With rev-vdW-DF2, we obtain for Sn₂TaSe₂ in P6₃/mmc, #194 a density of 7.84 g/cm³, an energy above competing phases of 40 meV/atom and a states at Fermi level of 0.55 per eV per atom.
Calculations on Ti3SiB4 in P-6m2 with r2SCAN yield a density of 4.35 g/cm³, a cohesive energy of 6.41 eV/atom and a states at Fermi level of 0.214 per eV per atom.
Calculations on Ca(OF₂)₂(PF₆)₂ in P1̄, #2 with r2SCAN+rVV10 yield a density of 2.66 g/cm³, an energy above competing phases of 63 meV/atom and a cohesive energy of 3.62 eV/atom.
Calculations on cubic VFeSb with r2SCAN yield a density of 7.98 g/cm³ and a cohesive energy of 4.07 eV/atom.
With r2SCAN, we obtain for SrNi₂Ge in Pmmn, #59 a density of 6.05 g/cm³, an energy above competing phases of -3 meV/atom, a cohesive energy of 4.16 eV/atom and a states at Fermi level of 0.36 per eV per atom.
Calculations on Ni₉O₁₄ in C2/m, #12 with r2SCAN+U yield a density of 5.34 g/cm³ and an energy above competing phases of 88 meV/atom.
Calculations on Ca₂LaTi₃N₆ in Pmmn, #59 with r2SCAN yield a density of 4.60 g/cm³, an energy above competing phases of 11 meV/atom, a cohesive energy of 5.90 eV/atom and a states at Fermi level of 0.16 per eV per atom.
With r2SCAN+U, we obtain for Cu2HfTa2WO11 in C2/c a density of 8.06 g/cm³ and an energy above competing phases of 44 meV/atom.
With r2SCAN, we obtain for LuBeScHfO₆ in P2₁, #4 a density of 7.29 g/cm³, an energy above competing phases of 207 meV/atom and a cohesive energy of 7.03 eV/atom.
Calculations on AgGaGeSiP₄ in I4̄, #82 with r2SCAN yield a density of 4.16 g/cm³, an energy above competing phases of 9 meV/atom and a cohesive energy of 3.68 eV/atom.
Calculations on BaAg9 in C2/m with PBEsol yield a density of 8.36 g/cm³, an energy above competing phases of 114 meV/atom and a states at Fermi level of 0.34 per eV per atom.
Calculations on MgNbB₄ in Pmma, #51 with r2SCAN yield a density of 4.82 g/cm³, an energy above competing phases of -6 meV/atom, a cohesive energy of 6.01 eV/atom and a states at Fermi level of 0.14 per eV per atom.